DFT results

orthorhombic BaGaZn (Pnma), neutral missing Zn atom, 24-atom supercell; HSE12s; electronic density of states near the Fermi level (within about 0.4 eV): 0.553 states/eV per atom
tetragonal Ni2RuW (I-4m2), Ru-site Au, on 1 of 8 sublattice sites; vdW-DF2 (remark: doubtful: it includes the strain energy of another functional's geometry); substitutional energy: 0.87 eV
Ag4Mg2Sr, (100) slab, thickness ≈ 11 Å, indices referred to the ordered cell, Pd substituted for the outermost Ag; LDA; WF: 4.03 eV
hexagonal C2GaNb3 (P63/mmc), Nb-site Zr (3-fold site), on 1 of 24 sublattice sites; optB88-vdW; electronic density of states near the Fermi level (within about 0.4 eV): 0.332 states/eV per atom
hexagonal Nb3Te4 (P63/m), Nb-site Mn, on 1 of 18 sublattice sites; r2SCAN; electronic density of states near the Fermi level (within about 0.4 eV): 0.399 states/eV per atom; spin polarization near the Fermi level: -9.08 %; net magnetic moment of the simulation cell (spin only): 3.818 μ_B; largest local spin magnetic moment μ_spin: 4.151 μ_B
B2 RuTi, Ru-site Rh, on 1 of 16 sublattice sites; MS-PBEl (remark: doubtful: it includes the strain energy of another functional's geometry); substitutional energy: -0.02 eV
Rb2NbCl4Br2 (I4/mmm); PET-OMat-S (machine-learned potential); atomic volume: 32.6 Å3/atom
CuZn2Al, (100) film, about 9 Å thick (on the ordered crystal's own axes); MS-PBEl (remark: doubtful); electronic density of states near the Fermi level (within about 0.2 eV): 0.280 states/eV per atom
monoclinic CdClI (P21/m), 2D form, layer count 1; HSE06+D3; cleavage energy: 0.12 J/m^2
monoclinic Cr2O7Si2 (C2/m); r2SCAN (remark: not the ground state); a-axis length: 6.167 Å; b-axis lattice constant: 8.246 Å; lattice constant c: 4.617 Å
tetragonal CdKNaS4Sn (I-4), Cd-site Au, on 1 of 4 sublattice sites; HSEsol; calculated E_LUMO − E_HOMO: 1.093 eV; net magnetic moment of the simulation cell (spin only): 1 μ_B; largest local spin magnetic moment μ_spin: 0.328 μ_B
tetragonal Cu4ScZr3 (P4/mmm); PBEsol; K_0: 120 GPa
monoclinic CGa3N3Si (Pm), neutral Si self-interstitial, 32-atom simulation cell, with respect to the elemental phases; r2SCAN; energy of formation: 8.82 eV
rhombohedral MgPd4Sn2Sr (11-20) surface (R-3m), film thickness 4.5 Å; MACE-MPA-0 (machine-learned potential); specific surface energy: 0.78 J/m^2
α-PbCl2-type manganous fluoride; RS-DDH (remark: not the ground state); calculated largest E_g near the Fermi energy: 6.322 eV; calculated E_LUMO − E_HOMO: 6.322 eV; largest local spin magnetic moment μ_spin: 4.513 μ_B [expt.: MnF2 (rutile, P42/mnm): band gap = 9.0 eV, ordered moment = 5 μB (for Mn)]
rhombohedral AgCu2Ni (R-3m); LDA; electronic density of states near the Fermi level (within about 0.2 eV): 0.544 states/eV per atom; average Fermi velocity: 5.378 10⁵ m/s
CuPd2V, (110) slab, t ≈ 8 Å, outermost Cu atoms replaced with Au; PBEsol; average distance from each atom to its closest neighbor: 2.540 Å; thickness between the outermost atoms: 6.326 Å; minimum distance d_min from a substitution site to any atom in the rest of the slab: 2.767 Å
orthorhombic Au3Sb2 (010) surface (Pbam), film thickness 12.6 Å; HSE06 (remark: doubtful); electronic density of states near the Fermi level (within about 0.2 eV): 0.305 states/eV per atom
rhombohedral BiIn5 (R32), neutral interstitial O atom, 24-atom supercell; HSE06 (remark: doubtful: the cells may differ in a second way, such as a distortion that only some of them made, so their differences needn't come from the stated change); electronic density of states near the Fermi level (within about 0.4 eV): 0.404 states/eV per atom
tetragonal ordered InAs0.5Sb0.5 (P-4m2); PBEsol (remark: doubtful); ρ: 5.641 g cm⁻³
rhombohedral HgTe6Zn5 (R3), neutral missing Te atom (site 1 of 4), 24-atom simulation cell, with respect to the elemental phases; LDA (remark: doubtful: it includes the strain energy of another functional's geometry); energy of formation: 2.25 eV
monoclinic Ag8AuPt2 (100) surface (C2/m), film thickness 21.0 Å; WC (remark: doubtful: it includes the strain energy of another functional's geometry); specific surface energy: 1.85 J/m^2
Rb2CdFCl3 (Immm), (100) surface, 11.1 Å film; HSE06; calculated bandgap: 4.60 eV
orthorhombic ordered TiSi0.5Ge1.5 (C222), neutral missing Ge atom (10-fold site), 36-atom simulation cell, with respect to the elemental phases; LDA (remark: doubtful: it includes the strain energy of another functional's geometry); energy of formation: 2.00 eV